{"compound": "hydroxyl-covered monoclinic ZrO2(-111) with a bridging OH density of 4.5 × 10¹⁴ cm⁻²", "system": "surface O atom (bonded to 3 Zr, and to Zr of the adsorbate; 0.8 Å below the adsorbate-free surface's top heavy atom) beside the adsorbed product of the step O-H* + ZrCp(NMe2)3 → O-Zr(C5H5)(NMe2)2* + HNMe2, at a coverage of 0.75/nm²", "method": "r2SCAN+rVV10", "remark": "the product may have lower forms", "smallest bond length d(O–Zr) [angstrom]": 2.21, "largest bonded O–Zr distance [angstrom]": 2.38, "O(surface)-Zr(adsorbate) bond distance [angstrom]": 2.21}